PBEsol run on tetragonal TiZrAg (I4mm) finished: resistivity times mean free path, ρλ (mean over directions) = 15.92 10⁻¹⁶ Ω m², resistivity times mean free path, ρλ (in the basal plane) = 17.90 10⁻¹⁶ Ω m², resistivity times mean free path, ρλ (along c) = 13.04 10⁻¹⁶ Ω m², Poisson's ratio (Hill average) = 0.329, longitudinal speed of sound in a polycrystal = 4.923 km/s, transverse speed of sound in a polycrystal = 2.485 km/s
PBEsol run on hexagonal ScAgSi (P6̄m2) finished: resistivity times mean free path, ρλ (mean over directions) = 13.47 10⁻¹⁶ Ω m², resistivity times mean free path, ρλ (in the basal plane) = 16.86 10⁻¹⁶ Ω m², resistivity times mean free path, ρλ (along c) = 9.612 10⁻¹⁶ Ω m², Poisson's ratio (Hill average) = 0.265, longitudinal speed of sound in a polycrystal = 5.746 km/s, transverse speed of sound in a polycrystal = 3.249 km/s
PBEsol run on rhombohedral Hf₂InO (R3m) finished: resistivity times mean free path, ρλ (mean over directions) = 16.31 10⁻¹⁶ Ω m², resistivity times mean free path, ρλ (in the basal plane) = 18.53 10⁻¹⁶ Ω m², resistivity times mean free path, ρλ (along c) = 13.15 10⁻¹⁶ Ω m², Poisson's ratio (Hill average) = 0.341, longitudinal speed of sound in a polycrystal = 4.115 km/s, transverse speed of sound in a polycrystal = 2.022 km/s
PBEsol run on tetragonal ZrAg₂Ga (I4/mmm) finished: resistivity times mean free path, ρλ (mean over directions) = 15.29 10⁻¹⁶ Ω m², resistivity times mean free path, ρλ (in the basal plane) = 16.07 10⁻¹⁶ Ω m², resistivity times mean free path, ρλ (along c) = 13.95 10⁻¹⁶ Ω m², Poisson's ratio (Hill average) = 0.401, longitudinal speed of sound in a polycrystal = 4.140 km/s, transverse speed of sound in a polycrystal = 1.686 km/s
PBEsol run on TiIr2Cu (I4/mmm) finished: resistivity times mean free path, ρλ (mean over directions) = 7.807 10⁻¹⁶ Ω m², resistivity times mean free path, ρλ (in the basal plane) = 7.770 10⁻¹⁶ Ω m², resistivity times mean free path, ρλ (along c) = 7.881 10⁻¹⁶ Ω m², Poisson's ratio (Hill average) = 0.323, longitudinal speed of sound in a polycrystal = 5.143 km/s, transverse speed of sound in a polycrystal = 2.629 km/s
PBEsol run on IrRhCu2 (P4mm) finished: resistivity times mean free path, ρλ (mean over directions) = 8.782 10⁻¹⁶ Ω m², resistivity times mean free path, ρλ (in the basal plane) = 8.196 10⁻¹⁶ Ω m², resistivity times mean free path, ρλ (along c) = 10.25 10⁻¹⁶ Ω m², Poisson's ratio (Hill average) = 0.303, longitudinal speed of sound in a polycrystal = 5.188 km/s, transverse speed of sound in a polycrystal = 2.758 km/s
PBEsol run on tetragonal NbRuRhAl (P4mm) finished: resistivity times mean free path, ρλ (mean over directions) = 10.49 10⁻¹⁶ Ω m², resistivity times mean free path, ρλ (in the basal plane) = 10.03 10⁻¹⁶ Ω m², resistivity times mean free path, ρλ (along c) = 11.56 10⁻¹⁶ Ω m², Poisson's ratio (Hill average) = 0.321, longitudinal speed of sound in a polycrystal = 6.127 km/s, transverse speed of sound in a polycrystal = 3.148 km/s
PBEsol run on tetragonal Y₂LiSn (P4/mmm) finished: resistivity times mean free path, ρλ (mean over directions) = 16.49 10⁻¹⁶ Ω m², resistivity times mean free path, ρλ (in the basal plane) = 14.79 10⁻¹⁶ Ω m², resistivity times mean free path, ρλ (along c) = 21.41 10⁻¹⁶ Ω m², Poisson's ratio (Hill average) = 0.243, longitudinal speed of sound in a polycrystal = 4.375 km/s, transverse speed of sound in a polycrystal = 2.549 km/s
PBEsol run on tetragonal TiNbMoAl (P4mm) finished: resistivity times mean free path, ρλ (mean over directions) = 23.43 10⁻¹⁶ Ω m², resistivity times mean free path, ρλ (in the basal plane) = 21.95 10⁻¹⁶ Ω m², resistivity times mean free path, ρλ (along c) = 27.07 10⁻¹⁶ Ω m², Poisson's ratio (Hill average) = 0.300, longitudinal speed of sound in a polycrystal = 6.222 km/s, transverse speed of sound in a polycrystal = 3.328 km/s
PBEsol run on rhombohedral CuZr₂N (R3m) finished: resistivity times mean free path, ρλ (mean over directions) = 27.45 10⁻¹⁶ Ω m², resistivity times mean free path, ρλ (in the basal plane) = 24.19 10⁻¹⁶ Ω m², resistivity times mean free path, ρλ (along c) = 37.58 10⁻¹⁶ Ω m², Poisson's ratio (Hill average) = 0.349, longitudinal speed of sound in a polycrystal = 5.531 km/s, transverse speed of sound in a polycrystal = 2.666 km/s
PBEsol run on tetragonal WTaMoRu (P4mm) finished: resistivity times mean free path, ρλ (mean over directions) = 12.28 10⁻¹⁶ Ω m², resistivity times mean free path, ρλ (in the basal plane) = 11.64 10⁻¹⁶ Ω m², resistivity times mean free path, ρλ (along c) = 13.80 10⁻¹⁶ Ω m², Poisson's ratio (Hill average) = 0.315, longitudinal speed of sound in a polycrystal = 5.426 km/s, transverse speed of sound in a polycrystal = 2.821 km/s
PBEsol run on Ru2Ni2GeSi (P4mm), on the lattice of Pt2Ni2GeSi finished: resistivity times mean free path, ρλ (mean over directions) = 10.32 10⁻¹⁶ Ω m², resistivity times mean free path, ρλ (in the basal plane) = 9.308 10⁻¹⁶ Ω m², resistivity times mean free path, ρλ (along c) = 13.18 10⁻¹⁶ Ω m²
PBEsol run on Ti2ZnAl (I4/mmm) finished: resistivity times mean free path, ρλ (mean over directions) = 9.238 10⁻¹⁶ Ω m², resistivity times mean free path, ρλ (in the basal plane) = 7.616 10⁻¹⁶ Ω m², resistivity times mean free path, ρλ (along c) = 16.10 10⁻¹⁶ Ω m², Poisson's ratio (Hill average) = 0.298, longitudinal speed of sound in a polycrystal = 6.176 km/s, transverse speed of sound in a polycrystal = 3.314 km/s
PBEsol run on tetragonal Ca₂MgY (P4mm) finished: resistivity times mean free path, ρλ (mean over directions) = 16.33 10⁻¹⁶ Ω m², resistivity times mean free path, ρλ (in the basal plane) = 15.70 10⁻¹⁶ Ω m², resistivity times mean free path, ρλ (along c) = 17.75 10⁻¹⁶ Ω m², Poisson's ratio (Hill average) = 0.278, longitudinal speed of sound in a polycrystal = 4.220 km/s, transverse speed of sound in a polycrystal = 2.339 km/s
PBEsol run on ZrRhAl2 (P4/mmm) finished: resistivity times mean free path, ρλ (mean over directions) = 11.76 10⁻¹⁶ Ω m², resistivity times mean free path, ρλ (in the basal plane) = 9.649 10⁻¹⁶ Ω m², resistivity times mean free path, ρλ (along c) = 20.86 10⁻¹⁶ Ω m², Poisson's ratio (Hill average) = 0.310, longitudinal speed of sound in a polycrystal = 6.010 km/s, transverse speed of sound in a polycrystal = 3.155 km/s
PBEsol run on tetragonal Rh₂PdAl (I4/mmm) finished: resistivity times mean free path, ρλ (mean over directions) = 8.763 10⁻¹⁶ Ω m², resistivity times mean free path, ρλ (in the basal plane) = 7.530 10⁻¹⁶ Ω m², resistivity times mean free path, ρλ (along c) = 13.03 10⁻¹⁶ Ω m², Poisson's ratio (Hill average) = 0.343, longitudinal speed of sound in a polycrystal = 5.680 km/s, transverse speed of sound in a polycrystal = 2.780 km/s
PBEsol run on tetragonal HfRu₂Sb (P4/mmm) finished: resistivity times mean free path, ρλ (mean over directions) = 19.86 10⁻¹⁶ Ω m², resistivity times mean free path, ρλ (in the basal plane) = 34.58 10⁻¹⁶ Ω m², resistivity times mean free path, ρλ (along c) = 10.73 10⁻¹⁶ Ω m², Poisson's ratio (Hill average) = 0.321, longitudinal speed of sound in a polycrystal = 5.075 km/s, transverse speed of sound in a polycrystal = 2.606 km/s
PBEsol run on tetragonal RuGe₂ (I4/mcm) finished: resistivity times mean free path, ρλ (mean over directions) = 9.613 10⁻¹⁶ Ω m², resistivity times mean free path, ρλ (in the basal plane) = 9.092 10⁻¹⁶ Ω m², resistivity times mean free path, ρλ (along c) = 10.86 10⁻¹⁶ Ω m², Poisson's ratio (Hill average) = 0.294, longitudinal speed of sound in a polycrystal = 5.615 km/s, transverse speed of sound in a polycrystal = 3.030 km/s
PBEsol run on tetragonal ScRh₂Ag (P4/mmm) finished: resistivity times mean free path, ρλ (mean over directions) = 7.258 10⁻¹⁶ Ω m², resistivity times mean free path, ρλ (in the basal plane) = 6.441 10⁻¹⁶ Ω m², resistivity times mean free path, ρλ (along c) = 9.727 10⁻¹⁶ Ω m², Poisson's ratio (Hill average) = 0.323, longitudinal speed of sound in a polycrystal = 5.232 km/s, transverse speed of sound in a polycrystal = 2.675 km/s
PBEsol run on Mo2GaC (P-6m2) finished: resistivity times mean free path, ρλ (mean over directions) = 10.88 10⁻¹⁶ Ω m², resistivity times mean free path, ρλ (in the basal plane) = 8.849 10⁻¹⁶ Ω m², resistivity times mean free path, ρλ (along c) = 20.13 10⁻¹⁶ Ω m², Poisson's ratio (Hill average) = 0.266, longitudinal speed of sound in a polycrystal = 6.745 km/s, transverse speed of sound in a polycrystal = 3.809 km/s
PBEsol run on rhombohedral BaPdAg₂ (R3̄m) finished: resistivity times mean free path, ρλ (mean over directions) = 16.93 10⁻¹⁶ Ω m², resistivity times mean free path, ρλ (in the basal plane) = 13.59 10⁻¹⁶ Ω m², resistivity times mean free path, ρλ (along c) = 33.35 10⁻¹⁶ Ω m², Poisson's ratio (Hill average) = 0.344, longitudinal speed of sound in a polycrystal = 3.138 km/s, transverse speed of sound in a polycrystal = 1.530 km/s
PBEsol run on hexagonal WTiGe₂ (P6̄m2) finished: resistivity times mean free path, ρλ (mean over directions) = 12.07 10⁻¹⁶ Ω m², resistivity times mean free path, ρλ (in the basal plane) = 9.501 10⁻¹⁶ Ω m², resistivity times mean free path, ρλ (along c) = 26.34 10⁻¹⁶ Ω m², Poisson's ratio (Hill average) = 0.292, longitudinal speed of sound in a polycrystal = 5.261 km/s, transverse speed of sound in a polycrystal = 2.854 km/s
PBEsol run on ZrGa2Ge (I4/mmm) finished: resistivity times mean free path, ρλ (mean over directions) = 10.74 10⁻¹⁶ Ω m², resistivity times mean free path, ρλ (in the basal plane) = 10.90 10⁻¹⁶ Ω m², resistivity times mean free path, ρλ (along c) = 10.45 10⁻¹⁶ Ω m², Poisson's ratio (Hill average) = 0.296, longitudinal speed of sound in a polycrystal = 4.847 km/s, transverse speed of sound in a polycrystal = 2.608 km/s
PBEsol run on ScRhPtSn (I-4m2) finished: resistivity times mean free path, ρλ (mean over directions) = 31.71 10⁻¹⁶ Ω m², resistivity times mean free path, ρλ (in the basal plane) = 48.52 10⁻¹⁶ Ω m², resistivity times mean free path, ρλ (along c) = 18.73 10⁻¹⁶ Ω m², Poisson's ratio (Hill average) = 0.337, longitudinal speed of sound in a polycrystal = 4.694 km/s, transverse speed of sound in a polycrystal = 2.326 km/s
PBEsol run on tetragonal TaRh (P4/mmm) finished: resistivity times mean free path, ρλ (mean over directions) = 6.138 10⁻¹⁶ Ω m², resistivity times mean free path, ρλ (in the basal plane) = 6.196 10⁻¹⁶ Ω m², resistivity times mean free path, ρλ (along c) = 6.025 10⁻¹⁶ Ω m², Poisson's ratio (Hill average) = 0.340, longitudinal speed of sound in a polycrystal = 5.021 km/s, transverse speed of sound in a polycrystal = 2.472 km/s
PBEsol run on rhombohedral La₂BCl (R3̄m) finished: resistivity times mean free path, ρλ (mean over directions) = 33.28 10⁻¹⁶ Ω m², resistivity times mean free path, ρλ (in the basal plane) = 29.16 10⁻¹⁶ Ω m², resistivity times mean free path, ρλ (along c) = 46.39 10⁻¹⁶ Ω m², Poisson's ratio (Hill average) = 0.276, longitudinal speed of sound in a polycrystal = 4.167 km/s, transverse speed of sound in a polycrystal = 2.320 km/s
vdW-DF2 run on tetragonal Ba₂ZnCd (P4/mmm) (remark: doubtful) finished: resistivity times mean free path, ρλ (mean over directions) = 16.41 10⁻¹⁶ Ω m²
PBEsol run on L10 TaIr finished: resistivity times mean free path, ρλ (mean over directions) = 6.243 10⁻¹⁶ Ω m², resistivity times mean free path, ρλ (in the basal plane) = 6.083 10⁻¹⁶ Ω m², resistivity times mean free path, ρλ (along c) = 6.588 10⁻¹⁶ Ω m², Poisson's ratio (Hill average) = 0.321, longitudinal speed of sound in a polycrystal = 4.821 km/s, transverse speed of sound in a polycrystal = 2.475 km/s
PBEsol run on tetragonal IrCu (P4/nmm) finished: resistivity times mean free path, ρλ (mean over directions) = 9.660 10⁻¹⁶ Ω m², resistivity times mean free path, ρλ (in the basal plane) = 9.401 10⁻¹⁶ Ω m², resistivity times mean free path, ρλ (along c) = 10.22 10⁻¹⁶ Ω m², Poisson's ratio (Hill average) = 0.295, longitudinal speed of sound in a polycrystal = 4.926 km/s, transverse speed of sound in a polycrystal = 2.656 km/s
PBEsol run on trigonal VWP₂ (P3̄m1) finished: resistivity times mean free path, ρλ (mean over directions) = 12.63 10⁻¹⁶ Ω m², resistivity times mean free path, ρλ (in the basal plane) = 15.71 10⁻¹⁶ Ω m², resistivity times mean free path, ρλ (along c) = 9.069 10⁻¹⁶ Ω m², Poisson's ratio (Hill average) = 0.213, longitudinal speed of sound in a polycrystal = 6.906 km/s, transverse speed of sound in a polycrystal = 4.168 km/s
PBEsol run on tetragonal TiCoAl₂ (P4/mmm) finished: resistivity times mean free path, ρλ (mean over directions) = 9.767 10⁻¹⁶ Ω m², resistivity times mean free path, ρλ (in the basal plane) = 9.571 10⁻¹⁶ Ω m², resistivity times mean free path, ρλ (along c) = 10.18 10⁻¹⁶ Ω m², Poisson's ratio (Hill average) = 0.244, longitudinal speed of sound in a polycrystal = 7.346 km/s, transverse speed of sound in a polycrystal = 4.276 km/s
PBEsol run on tetragonal Ta₂Nb (I4/mmm) finished: resistivity times mean free path, ρλ (mean over directions) = 4.438 10⁻¹⁶ Ω m², resistivity times mean free path, ρλ (in the basal plane) = 4.139 10⁻¹⁶ Ω m², resistivity times mean free path, ρλ (along c) = 5.187 10⁻¹⁶ Ω m², Poisson's ratio (Hill average) = 0.366, longitudinal speed of sound in a polycrystal = 4.410 km/s, transverse speed of sound in a polycrystal = 2.026 km/s